Calculations on Cu3POSe3 (No. 8) with r²SCAN yield an energy above hull of 122 meV/atom, a cohesive energy of 3.60 eV/atom and a density of 5.22 g/cm³.

Calculations on BaSrMgAsP (No. 36) (for T = 600 K) with r2SCAN+rVV10 yield a lattice thermal conductivity within one 100 nm grain (a) of 1.6 W/(m K), a lattice thermal conductivity within one 100 nm grain (b) of 0.80 W/(m K) and a lattice thermal conductivity within one 100 nm grain (c) of 1.0 W/(m K).

Calculations on pyrochlore Cu2Hg2SF6 with PBEsol+U (remark: has imaginary modes) yield an electronic permittivity of 4.01, a refractive index of 2.00, a birefringence of 0.006, a reflectance below the gap of 0.112, an electronic polarisability of 18.7 Å³ per formula unit and a highest polar longitudinal frequency of 480 cm-1.

Calculations on MgZnS2 (Pmc21) with r²SCAN yield a strongest infrared line of 349 cm-1, a strongest infrared line's intensity of 233 km/mol, a total infrared intensity of 1330 km/mol and a highest polar longitudinal frequency of 413 cm-1.

With r²SCAN, we obtain for the inner-shell 2p electrons of V atoms in TiV3N4 (No. 221) (reference: vanadium, in space group 229) a binding energy from the Fermi level of 512.60 eV, a binding energy shift of 0.50 eV, an initial state part of the shift of 0.95 eV and a screening part of the shift of -0.45 eV.

Calculations on AlGeP (No. 156) with r²SCAN yield a highest phonon frequency of 474 cm-1, a highest longitudinal phonon frequency at gamma of 473 cm-1, a mean phonon frequency of 266 cm-1, a Debye temperature of the mean phonon frequency of 511 K, a widest phonon gap of 8 cm-1 and a zero point energy of 49.5 meV/atom.

With r²SCAN, we obtain for LaAlWO6 (No. 149) a largest Pockels coefficient of 6.08 pm/V, a largest n3r of 52.3 pm/V and a largest n3r over the permittivity along the field of 2.20 pm/V.

With r²SCAN, we obtain for skutterudite LaRu4P12 (remark: without LO-TO splitting) a top optical phonon of 430 cm⁻¹.